{"formula": "gaseous CuH(hfac)", "case": "name: (hexafluoroacetylacetonato)hydridocopper", "xc": "G0W0@ωB97X-D3(BJ)//ωB97X-D3(BJ)", "remark": "not checked against measurements", "vertical ionization energy from occupied level 31 (counted from the HOMO, degenerate levels as one) [eV]": 20.7, "vertical ionization energy from occupied level 32 (counted from the HOMO, degenerate levels as one) [eV]": 21.4, "vertical ionization energy from occupied level 33 (counted from the HOMO, degenerate levels as one) [eV]": 22.4, "vertical ionization energy from occupied level 34 (counted from the HOMO, degenerate levels as one) [eV]": 24.1, "vertical ionization energy from occupied level 35 (counted from the HOMO, degenerate levels as one) [eV]": 25.0, "vertical ionization energy from occupied level 36 (counted from the HOMO, degenerate levels as one) [eV]": 26.0}